IrRhZnSn (F-43m) was studied in HSE06 hybrid DFT, where its computed band gap equals 0.00 eV.
Within PBEsol+U, BaCaMo₂O₈ (I4̄) (remark: doubtful) is found to have a direction-averaged hole mass m_h (harmonic mean) of 2.460 m₀.
Within GGA-PBEsol, KNaCdS₂ (P2/c) (remark: doubtful) is found to have a direction-averaged hole mass m_h (harmonic mean) of 2.493 m₀.
BaAg₂SnTe₄ (I222) was studied in optB88-vdW, where its volume per atom equals 35.4 Å^3/atom.
Within GFN1-xTB (tight binding), CaTi₂O₅ (C2) is found to have a volume per atom of 9.6 Å^3/atom.
Within rev-vdW-DF2, Ge4SSeTe2 (R3m) is found to have a C13 of 23.68 GPa, a C33 of 40.10 GPa, a C44 of 26.09 GPa, a Poisson's ratio (Voigt–Reuss–Hill average) of 0.258, an isotropic aggregate V_P of 3.551 km/s and a shear sound speed (polycrystalline) of 2.028 km/s.
Within r2SCAN meta-GGA, Cu₂CdGeS₂Te₂ (Fmm2) is found to have a volume per atom of 24.0 Å^3/atom.
BaNaMg₂In₂ (P3̄m1) was studied in GGA-PBEsol, where its computed band gap equals 0.00 eV.
Hf₃C₂N (I4/mmm) was studied in GGA-PBEsol (remark: without LO-TO splitting), where its maximum zone-center phonon frequency (no LO-TO splitting) equals 625 cm⁻¹.
CdZn₃Se₃Te (Pmm2) was studied in HISS+SOC, where its computed band gap equals 1.94 eV.
Within SevenNet-0 (machine-learned potential), In3NPAs (P3m1) is found to have a bulk elastic modulus of 60 GPa.
Within PET-OMat-S (machine-learned potential), NiGa₂S₄ (C2/m) (remark: doubtful: it includes the strain energy of another functional's geometry) is found to have a ΔH_f of -0.54 eV per atom.
Within AM05, NiCu2In4 (R-3m) (+3% biaxial strain in the (0001) plane) (remark: doubtful) is found to have an E_strain of 9.378 meV/atom.
Ca₂AgAuO₄ (C2/m) was studied in GGA-PBEsol, where its average nearest-neighbor distance at the 6-coordinate Ca site equals 2.414 Å.
CaGa₂O₄ (Fd3̄m) was studied in GGA-PBEsol, where its C44 equals 75.90 GPa and its Poisson's ratio (Voigt–Reuss–Hill average) equals 0.380.
Within GGA-PBEsol, TiRhSn (P63/mmc) is found to have a C33 of 261.9 GPa, a C44 of 31.84 GPa, an orientationally averaged unscreened plasma frequency of 5.056 eV, a bare in-plane plasma frequency ω_p,ab of 3.514 eV, a c-axis Drude plasma frequency of 7.211 eV and a bulk resistivity × MFP, directional mean of 9.787 10⁻¹⁶ Ω m².
Within SevenNet-l3i5+D3(BJ) (machine-learned potential), BiGaSb2S6 (R3m) (on the lattice of BiInSb2S6) is found to have a lowest q = 0 optical phonon frequency ν_opt (minus sign if imaginary) of -68.22 cm⁻¹.
Within GGA-PBEsol, MgAs₂ (I4₁22) is found to have a computed smallest valence-to-conduction band gap at the same k-point of 0.726 eV.
Within r2SCAN meta-GGA, Y2C3N6 (C2/m) is found to have a Voigt–Reuss–Hill shear modulus of 46.67 GPa, an isotropic Young's modulus in the Voigt–Reuss–Hill (VRH) scheme of 122.6 GPa, a Poisson's ratio (Voigt–Reuss–Hill average) of 0.314, an isotropic aggregate V_P of 6.982 km/s and a shear sound speed (polycrystalline) of 3.637 km/s.
Within TM, Nb₃Ru₄Cu (I4/mmm) is found to have a volume per atom of 14.9 Å^3/atom.
Within HSE06 hybrid DFT, RuPtAgAl (F4̄3m) is found to have a C44 of 86.06 GPa, a Poisson's ratio (Voigt–Reuss–Hill average) of 0.358, an isotropic aggregate V_P of 4.817 km/s, a shear sound speed (polycrystalline) of 2.268 km/s and an elastic Debye temperature θ_D of 309.9 K.
GaAl3P3Sb (Amm2) was studied in HSE06 hybrid DFT, where its ρ_calc equals 3.376 g/cm^3, its average nearest-neighbor distance ⟨d_NN⟩ equals 2.407 Å, its unit cell dimension a equals 3.987 Å, its length of lattice vector b equals 7.990 Å, its lattice constant c equals 11.28 Å and its average nearest-neighbor distance at the 4-coordinate Sb site equals 2.565 Å.
Within GGA-PBEsol, NbPd (Pmma) is found to have a lowest q = 0 optical phonon frequency ν_opt (minus sign if imaginary) of 74.71 cm⁻¹.
La4Ge2Br3Cl (Cm) was studied in TM, where its direction-averaged hole mass m_h (harmonic mean) equals 0.849 m₀.
CaAgZn₂Al (Imm2) was studied in r2SCAN meta-GGA, where its volume per atom equals 19.6 Å^3/atom.
MgZnO₂ (R3m) (under 4 GPa pressure) was studied in r2SCAN meta-GGA (remark: without LO-TO splitting), where its maximum zone-center phonon frequency (no LO-TO splitting) equals 575 cm⁻¹.
Within GGA-PBEsol, NbAu (Cmme) (remark: without LO-TO splitting) is found to have a maximum zone-center phonon frequency (no LO-TO splitting) of 240 cm⁻¹.
TlRhF₆ (R3̄) was studied in GGA-PBEsol, where its bulk elastic modulus equals 35 GPa.
Within BEEF-vdW, RhIn₂ (P4/mmm) is found to have a volume per atom of 22.3 Å^3/atom.
BaNiF₆ (R3̄m) was studied in r2SCANh, where its computed smallest valence-to-conduction band gap at the same k-point equals 3.315 eV.
TiAg₅ (P4/mmm) was studied in SCAN, where its computed band gap equals 0.00 eV.
Within r2SCAN meta-GGA, RbF₂ (I4/mmm) (+3% strain along [100], no Poisson relaxation) (remark: without LO-TO splitting) is found to have a maximum zone-center phonon frequency (no LO-TO splitting) of 420 cm⁻¹.